Σ31 (651)[-111] symmetric tilt grain boundary in rock-salt TiN | r2SCAN + Landauer transport (remark: this method missed its lab check on pure metals' clean boundaries; may not be converged) | resistance–area product (RA): 0.684 fΩ m² | electron reflection coefficient R (mean): 46.4 % | Landauer conductance per unit area: 0.6784 ×10¹⁵ S/m²
HfO2(-111) (monoclinic, hydroxylated, terminal OH 2.3/nm², bridging OH 2.3/nm²), band of the twist of CH2 bonded to C and S (mixed with the rock of CH3 bonded to C; wag of CH2 bonded to C and S; one mode per cell) at the reacting site after the step OH* + EtSH → SEt* + H2O, cell area 1.3 nm² | r2SCAN+rVV10 (remark: such values missed their lab check in r2SCAN+rVV10; the product may have lower forms) | harm. freq.: 1259 cm⁻¹ | harmonic wavenumber ν̃ of the deuterated analogue (D instead of H): 977 cm⁻¹
reduced-density amorphous InGaZnO4 (ρ = 5.24 g cm⁻³), O atom (bonded to 2 In and 1 Zn at 1.90 to 2.08 Å), defect-free quenched configuration #8 | HSE06 on r2SCAN geometries (remark: such values missed their lab check; a learned potential made the glass) | ¹⁷O quadrupole coupling constant (C_Q): 5.04 MHz
tetragonal (P42/nmc) Hf0.75Zr0.25O2 with Ba on 3.12% of the cation sites and compensating vacancies on 1.56% of the O sites, stress-free, one quasi-random Hf23Zr8BaO63 cell | r2SCAN+rVV10 (remark: the tetragonal cell is distorted, and is tetragonal only on average) | effective coordination number of barium: 8.4 | mean bond length at Ba sites: 2.622 angstrom | effective coordination number of hafnium: 6.7 | mean bond length at Hf sites: 2.138 angstrom | effective coordination number of zirconium: 6.8 | mean bond length at Zr sites: 2.155 angstrom
gas-phase dissociation SiMe(OH)3 → Si(OH)3 + CH3 | PBE0-D3(BJ)//ωB97X-D3(BJ) (remark: not checked against measurements) | ΔE_diss(0 K): 3.99 eV
one adsorbed Zr atom on an Mo(110) substrate | transition-state theory on PBEsol with r2SCAN+rVV10's prefactor (remark: the same calculation in r2SCAN+rVV10 missed its lab check on barriers) | adatom hop rate per path along the easy diffusion direction at 25 °C: 2.4e+07 s⁻¹ | adatom hop rate per path along the easy diffusion direction at 100 °C: 2.3e+08 s⁻¹ | adatom hop rate per path along the easy diffusion direction at 250 °C: 2.9e+09 s⁻¹ | adatom hop rate per path along the easy diffusion direction at 400 °C: 1.2e+10 s⁻¹
a-SiC:H (42 at.% H, Si40C44H60), reaction Si-CH3 + H2O → Si-OH + CH4 of one molecule with one Si-CH3 bond, one Si–C bond (1.85 Å, chosen for a low saddle-point energy), Si under attack 4-fold coordinated by C, leaving C shared by 3 H and 1 Si at 105°, 111° and 116° to the bond | r2SCAN+rVV10 (remark: this method missed its lab check on reaction energies; the glass is a bond-switching model) | Gibbs free energy of reaction at 25 °C with the byproduct released to the gas phase and each gas at 1 bar: -1.36 eV | Gibbs free energy of reaction at 400 °C with the byproduct released to the gas phase and each gas at 1 bar: -1.33 eV | Gibbs free energy of reaction at 900 °C with the byproduct released to the gas phase and each gas at 1 bar: -1.29 eV
GaSb, F in an interstitial position, Δμi = 0 for all elements, relative to the elemental phases | r2SCAN+rVV10 with HSE06 band edges (remark: an unsure finite-size correction; a lower state may be missing; not checked against measurements) | midgap formation energy: -2.54 eV | energetically most favorable charge state, Fermi level halfway between VBM and CBM: -1 e
amorphous TiO2 with 4.1 OH per nm², reaction O-H* + Hf(NMe2)4 → O-Hf(NMe2)3* + HNMe2 (Hf(NMe2)4 = tetrakis(dimethylamido)hafnium) at a full inhibitor layer of trimethoxy(propyl)silane (bound by Si(nPr)(OMe)3 + H* → SiC5H13O2* + CH4O; 2.0 per nm²), less one molecule per cell,, 1.46 nm² cell | HSE06-D3(BJ)//r2SCAN+rVV10 (remark: not checked against measurements; one patch of a glass that a learned potential made) | reaction energy before product desorption, relative to the separated reactants: -2.29 eV | reaction energy including product desorption, relative to the separated reactants: -1.88 eV
interstitial H in amorphous In-Zn oxide (In:Zn = 5:1), 174-atom sample no. 7 | HISS + transition-state theory with r2SCAN prefactors (remark: a learned potential made the glass; the activation energy is too high, to judge by measurements) | log10 of the defect diffusion coefficient in cm²/s for charge state +1 at 100 °C: -19.1 | log10 of the defect diffusion coefficient in cm²/s for charge state +1 at 200 °C: -15.3 | log10 of the defect diffusion coefficient in cm²/s for charge state +1 at 300 °C: -12.8 | log10 of the defect diffusion coefficient in cm²/s for charge state +1 at 400 °C: -11.1
individual Sb atom on a free-standing 1H-WS2 membrane with a defect cut from its upper face by removing one W and three S atoms bonded to it, transition state for permeation through the layer | r2SCAN+rVV10 | out-of-plane position relative to the sheet center plane: -1.26 angstrom | QTAIM charge of Sb: 0.66 e | μ_Sb (Hirshfeld): 0.08 μ_B | total magnetic moment: 1 μ_B | r_min(Sb–S): 2.49 angstrom | r_min(Sb–W): 2.63 angstrom
O + As system (two neutral atoms in free space), energies in the center-of-mass system, collision at zero impact parameter, lowest state found | scalar-relativistic CCSD(T) (remark: not checked against measurements) | classical turning point at 1000 eV: 0.4039 angstrom | classical turning point at 3000 eV: 0.2594 angstrom
HfBr4 adsorbate on the (101) surface of α-cristobalite SiO2 with a single silanol coverage of 4.9 per nm², molecularly adsorbed at 0.61 per nm² | r2SCAN+rVV10 (remark: this method missed its lab check) | adsorbate binding energy Eb (more negative = stronger binding): -1.11 eV
reaction SeH(NCO)(g) + e⁻ → SeH⁻(g) + NCO(g) | r2SCAN-D4//ωB97X-D3(BJ) (remark: not checked against measurements) | thermochemical threshold at 0 K: 0.29 eV
RuHOF3_ads on ruthenium (0001) | rev-vdW-DF2 | nearest-neighbor distance from adsorbate Ru to surface Ru: 2.45 angstrom | nearest surface Ru distance from adsorbate F: 2.05 angstrom | nearest surface Ru distance from adsorbate H: 1.88 angstrom | nearest surface Ru distance from adsorbate O: 2.02 angstrom | length of the longest Ru-F bond within the adsorbed species: 2.38 angstrom | adsorbate Ru–H bond length: 1.67 angstrom
silicon-doped R3m InGaZnO4 with a dopant concentration of 3.1×10²¹ cm⁻³ (25% of the indium sites), crystalline, separate Ga and Zn layers, periodic dopants (q = 0), undoped r2SCAN cell, w/o SOC | r2SCAN (remark: not checked against measurements) | EF − EC (undoped host with the same number of electrons in jellium): 1.997 eV
gas-phase dissociative ionization e⁻ + RuMeCl2 → RuMeCl⁺ + Cl + 2 e⁻ | B2GP-PLYP-D3(BJ)//ωB97X-D3(BJ) (remark: not checked against measurements) | thermochemical threshold at 0 K: 11.80 eV
Al in Fm-3m, Pd on Al's site at the intrinsic stacking fault on (111) | r2SCAN (VASP) | net atomic charge of Pd from Bader analysis, site nearest the fault plane: -2.0 e | distance from Pd on the site closest to the fault plane to its nearest Al neighbor: 2.730 angstrom | Pd off-site displacement (site nearest the fault plane): 0.08 angstrom | Bader charge of Pd far from the fault: -2.0 e | shortest Pd–Al bond length far from the fault: 2.789 angstrom | off-site shift Δr(Pd) at a site remote from the fault: 0.00 angstrom
Te-substituted Hf0.5Zr0.5O2 with the tetragonal P42/nmc structure and an Te cation fraction of 6.25%, zero pressure, one Hf15Zr15Te2O64 SQS | r2SCAN+rVV10 | effective coordination number of tellurium: 4.5 | mean bond length at Te sites: 2.065 angstrom | effective coordination number of hafnium: 6.5 | mean bond length at Hf sites: 2.132 angstrom | effective coordination number of zirconium: 6.5 | mean bond length at Zr sites: 2.145 angstrom
amorphous InGaZnO_x (In/Ga/Zn molar ratio 2/3/1), O atom (bonded to 2 In and 1 Ga; 2.25 Å from the defect) at an O vacancy (charge 0; the missing O was bonded to 2 In, 1 Ga and 1 Zn; nearest metals Ga at 1.6 Å, In at 1.7 Å, Zn at 2.1 Å, In at 2.5 Å and In at 3.5 Å) | HSE06 on r2SCAN geometries (remark: such values missed their lab check; a learned potential made the glass) | ¹⁷O quadrupole coupling constant (C_Q): 5.46 MHz
gas-phase dissociation ZnEt(SH) → ZnEt + SH | r2SCAN-D4//ωB97X-D3(BJ) (remark: not checked against measurements) | ΔE_diss(0 K): 3.58 eV
AlMe2Cl adsorbed on bare α-Al2O3(0001), molecularly adsorbed at 0.73 per nm² | RPA+rSE@PBEsol//r2SCAN+rVV10 (remark: not checked against measurements; counts from the monomer, though the vapour can be largely dimers) | adsorbate binding energy Eb (more negative = stronger binding): -4.14 eV
MgO, H in an interstitial position paired with H in an interstitial position, charge 0, C3v symmetry, atom: one of the defect's two H, with 1 H and 4 Mg as neighbours | r2SCAN (remark: the structure may be metastable in r2SCAN; the structure changed as it relaxed) | single-atom spring constant k_max along the stiffest direction with all other atoms clamped: 31.2 eV/Å² | self-force constant along the middle principal axis with the rest of the lattice frozen: 5.63 eV/Å² | on-site force constant along the softest direction (all other atoms fixed): 5.54 eV/Å² | EZP(H) − EZP(D) in the harmonic approximation: 89 meV
Hf(NH2)I2(ads) on HfN(100) with Hf/N termination | rev-vdW-DF2 | adsorbate N–H bond length: 1.03 angstrom
freestanding ZrO2 membrane with (010) faces and 6 cation layers, derived from the polar oIII polymorph (Pca2_1), polar axis along c, 1 O replaced by NH on each surface per 27 Å² cell | r2SCAN+rVV10 (remark: not checked against measurements) | longitudinal surface stress along the 5.08 Å edge of the surface cell (negative if compressive): 2.77 N/m | diagonal component of the surface stress tensor perpendicular to the 5.08 Å lattice vector (tension taken as positive): 3.84 N/m | magnitude of the surface stress fxy (x along the 5.08 Å cell edge): 3.75 N/m
dicobalt hexacarbonyl tert-butylacetylene adsorbed on bare bixbyite Y2O3(111), molecularly adsorbed at 0.52 per nm² | r2SCAN+rVV10 | minimum Co-Y distance between adsorbate Co and surface Y: 3.20 angstrom | minimum C-Y distance between adsorbate C and surface Y: 2.81 angstrom | minimum O-Y distance between adsorbate O and surface Y: 2.42 angstrom | minimum C-O distance between adsorbate C and surface O: 1.33 angstrom | maximum change in Co–C bond length upon adsorption: 0.177 angstrom | maximum change in C–O bond length upon adsorption: 0.099 angstrom
Al(CH3)I2(ads) on Al3Sc(111) with Al/Sc termination | rev-vdW-DF2 | length of the longest Al-I bond within the adsorbed species: 2.86 angstrom
TiC in Fm-3m, Mn migration by the vacancy mechanism, on C's site, paired with a vacancy of C | RPBE on r2SCAN geometries (remark: the same calculation in r2SCAN missed its lab check; a lower path may be missing) | activation energy of diffusion at a fixed vacancy concentration: 1.20 eV
amorphous InGaZnO_x (In/Ga/Zn molar ratio 2/2/1), O atom (bonded to 2 In and 1 Ga; 3.20 Å from the defect) at interstitial H (charge -1; as H on metal; nearest metals Ga at 1.6 Å, In at 2.5 Å, Zn at 3.3 Å, Zn at 3.3 Å and In at 3.3 Å) | LAK on r2SCAN geometries (remark: such values missed their lab check; a learned potential made the glass; usually not the lowest form at this charge) | ¹⁷O quadrupole coupling constant (C_Q): 5.58 MHz
Σ9 (221)[1-10] symmetric tilt grain boundary in bcc Nb | PBEsol (remark: the same calculation in r2SCAN missed its lab check) | excess energy of the grain boundary per unit area: 1.329 J m⁻²
clean Cu(111) surface, reaction Si2Cl6 → Si(SiCl3)Cl2* + Cl*, 0.88 nm² supercell | optB88-vdW//r2SCAN+rVV10 (remark: r2SCAN+rVV10 missed its lab check on barriers) | TS energy relative to separated reactants: 0.14 eV
gaseous CuCl(C2Me2), name: (2-butyne)chlorocopper | binary-encounter-Bethe (BEB) theory on Hartree-Fock orbitals with an ωB97M-V threshold (remark: not checked against measurements; its ionization threshold is unsure; Hartree-Fock's electronic state may differ from DFT's) | electron-impact total ionization cross section (TICS) at 10 eV: 0.305 Å² | electron-impact total ionization cross section (TICS) at 12 eV: 1.05 Å² | electron-impact total ionization cross section (TICS) at 15 eV: 2.48 Å² | electron-impact total ionization cross section (TICS) at 20 eV: 5.14 Å² | electron-impact total ionization cross section (TICS) at 30 eV: 9.53 Å² | electron-impact total ionization cross section (TICS) at 50 eV: 13.6 Å²